At the RPBE level, Co substituting for Si at the (101) twin boundary in C54 TiSi2 (one solute atom per 0.80 nm², with a the shortest axis and c the longest) (remark: not checked against measurements) shows a Rice-Wang embrittlement energy per solute atom, signed negative for embrittlers and positive for cohesion enhancers, solute not redistributed after cleavage of -0.57 eV.
According to r2SCAN+rVV10, an extra hydrogen atom in an interstitial position near the boundary between HfO2 (amorphous) and WSe2 (monolayer) (5.6 Å deep in the amorphous HfO2 measured from interface #2, number of bonds: 1 to O for charge +1 e, 3 to Hf for charge -1 e) (remark: one site in one model; the same calculation in HSE06 missed its lab check) has an effective correlation energy U (negative for negative-U behavior), charge state 0 of -3.43 eV.
According to r2SCAN+rVV10//rev-vdW-DF2, the surface reaction Al(CH3)2Cl(ads) → Al(CH3)Cl(ads) + CH3(ads) on Al/Ir-terminated IrAl(110) with preadsorbed Ir at a coverage of 15.6 nm⁻² (supercell area of 1.02 nm²) (remark: the same calculation in rev-vdW-DF2 missed its lab check on clean surfaces' barriers; further bonds break past the saddle) has a transition-state energy referenced to the vapor-phase reactant of -2.46 eV.
According to HSE06 ΔSCF on r2SCAN+rVV10 geometries, a C atom (bonded to H and 2 O, and to O of the surface) of intact adsorbed HCOOH on hydroxylated wurtzite ZnO(0001), with 5.6 bridging OH per nm² (coverage 0.92 per nm²) (remark: the slab has an unscreened polarization field; the slab's own field lowers the top's lines by roughly 0.2 eV against the substrate's; at best metastable, as a reacted form is lower; a bond of the surface opens) has a C 1s core ionization energy (relative to the vacuum level of the surface with no adsorbate, calibrated using one experimental peak) of 292.51 eV.
According to ωB97M-V//r2SCAN+rVV10, the reaction Zr* + 4 F* + 4 Ga(NMe2)3(g) → Zr vacancy + Zr(NMe2)4(g) + 4 GaF(NMe2)2(g) at a top Zr atom (originally bonded to 6 F; already out on the surface, 6.4 Å from its lattice site) on fluorine-terminated m-ZrO2(-111) with a F surface density of 18.0 nm⁻² (reconstructed surface, 1.33 nm² cell) (remark: r2SCAN+rVV10 missed its lab check on which materials etch; the surface has many rebuilt forms, and lower ones may exist; the surface is metastable, as it has a lower form) has an overall reaction energy per atom removed of 4.67 eV.
According to r²SCAN, Cr at the Σ11 (113)[1-10] symmetric tilt grain boundary in fcc Rh (one solute atom per 0.84 nm²) (remark: not checked against measurements) has a segregation energy to the free surface, referenced to a substitutional solute in bulk Rh, without solute migration to another surface site after cleavage (negative favours segregation) of 0.05 eV.
At the r2SCAN with semicore states level, an O atom (bonded to 1 In, 1 Ga and 1 Zn at 1.84 to 2.12 Å) (the lower in coupling of 2 such) in amorphous 1:3:6 indium-gallium-zinc oxide (defect-free, melt-quenched sample 5) (remark: such values missed their lab check; a learned potential made the glass) shows a C_Q (e²qQ/h) of ¹⁷O of 4.95 MHz.
According to transition-state theory on PBEsol, an isolated Cu adatom at the A step of stepped Hf(0001) (square microfacet) (remark: the same calculation in r2SCAN+rVV10 missed its lab check on barriers) has a single-path rate of adatom descent at the step via the hopping mechanism at 25 °C of 1.8 s⁻¹, a single-path rate of adatom descent at the step via the hopping mechanism at 100 °C of 480 s⁻¹, a single-path rate of adatom descent at the step via the hopping mechanism at 250 °C of 290000 s⁻¹ and a single-path rate of adatom descent at the step via the hopping mechanism at 400 °C of 9.9e+06 s⁻¹.
According to RPBE//rev-vdW-DF2, the reaction Si3H8* → SiH3SiH2* + SiH3* on Ni/Si-terminated NiSi(111) precovered with 1.9 Me-amd per nm² (1.54 nm² cell, Me-amd: N,N'-dimethylacetamidinate) (remark: not checked against measurements; the layer rearranges into a higher form than its reference, and a lower one may exist; an adsorbed state may be short-lived; it may split as it lands; the search may have missed a lower arrangement of the layer) has an energy of reaction with all species adsorbed separately of -1.89 eV.
According to HSE06 on r2SCAN geometries, an O atom (bonded to 2 Ga and 1 Zn; 3.31 Å from the defect) at interstitial H (charge -1; as a hydroxyl; nearest metals Ga at 2.5 Å, Zn at 2.7 Å, In at 2.7 Å, Ga at 3.0 Å and In at 3.0 Å) in amorphous 1:4:1 indium-gallium-zinc oxide (remark: such values missed their lab check; a learned potential made the glass; it may ionize in a larger cell; metals trap two of the electrons, and in HSE06 such forms are almost never as stable as charge +1; includes a lasting rearrangement of the glass) has a C_Q (e²qQ/h) of ¹⁷O of 4.10 MHz.
According to LAK on r2SCAN geometries, a Zn atom (bonded to 4 O and 1 H; to 6 O without the defect; 1.79 Å from the defect) at an O vacancy with one H 3.3 Å away (charge -1; as H on metal; the missing O was bonded to 2 Ga and 1 Zn; the metals nearest to the vacant site are In at 1.5 Å, Ga at 1.8 Å, Zn at 2.1 Å, In at 3.2 Å and Ga at 3.3 Å) in amorphous 1:2:1 indium-gallium-zinc oxide (remark: such values missed their lab check; a learned potential made the glass; metals trap two of the electrons, and in HSE06 such forms are almost never as stable as charge +1) has a ⁶⁷Zn NQCC (C_Q) of 13.9 MHz.
According to RPBE + harmonic transition-state theory on rescaled r2SCAN geometries and vibrations, Ar_i diffusion in IrO2 [No. 136] (fast axis [001], p(Ar) = 1 bar, dilute-limit approximation, compound formation neglected) (remark: not checked against measurements; the small cell strains the saddle, raising its energy) has a log₁₀[Φ/(atoms m⁻¹ s⁻¹)] at 100 °C of -114.7, a log₁₀[Φ/(atoms m⁻¹ s⁻¹)] at 400 °C of -57.0 and a log₁₀[Φ/(atoms m⁻¹ s⁻¹)] at 800 °C of -30.2.
According to HSE, the hydrogen interstitial (H_i) in the vicinity of the SiO2–4H-SiC(1-100) interface (5.6 Å into the 4H-SiC from interface 2, bonded to 1 C at charge +1, bonded to 4 Si at charge -1) (remark: one site in one model; a metastable level; this method missed its lab check; includes rebonding) has a vertical transition level for charge 0 to -1 above the VBM of 4H-SiC of 2.01 eV, an energy gained by relaxing the defect in charge state -1 from the geometry of charge state 0 of 0.85 eV, a vertical transition level for charge -1 to 0 above the VBM of 4H-SiC of 0.53 eV, an energy gained by relaxing the defect in charge state 0 from the geometry of charge state -1 of 0.63 eV and a mass-weighted displacement ΔQ between charge states 0 and -1 of 3.5 amu^½ Å.
According to HSE06 on r2SCAN geometries, a Ga atom (bonded to 4 O; 3.68 Å from the defect) at interstitial H (charge -1; as H on metal; nearest metals Zn at 1.7 Å, Zn at 1.7 Å, Zn at 2.8 Å, Zn at 3.1 Å and Ga at 3.2 Å) in amorphous Ga-Zn oxide (Ga:Zn = 1:1) (remark: such values missed their lab check; a learned potential made the glass; usually not the lowest form at this charge) has a nuclear quadrupole coupling constant C_Q of ⁷¹Ga of 17.3 MHz.
According to r²SCAN, monoclinic (P21/c) ZrO2 with Ba on 3.12% of the cation sites and Mo on 3.12% of the cation sites (stress-free, one quasi-random Zr30BaMoO64 cell) (remark: not checked against measurements) has a total energy difference with respect to the polar Pca2_1 polymorph of -33.8 meV per formula unit.
According to r2SCAN+rVV10, the reaction La-O + CH3OH → La-OCH3 + H-O of one molecule with one La-O bond in non-crystalline LaAlO3 (at a typical 2.68 Å La–O bond (attacked La with CN = 6 to O, leaving O bound to 1 Al + 3 La, angles 92°, 100° and 141° to the bond), at the saddle point) (remark: a learned potential made the glass; other bonds change too; the attacked bond doesn't fully break) has an imaginary wavenumber ν̃‡ with the spectator glass atoms fixed of 784 cm-1, a d(La–O) between the attacked and leaving atoms of 2.63 Å, a distance from the molecule-derived O to the attacked La site of 2.44 Å, a separation between the incoming molecule's O and the transferred H of 1.13 Å and an internuclear distance r from the migrating H to the leaving-group O of 1.40 Å.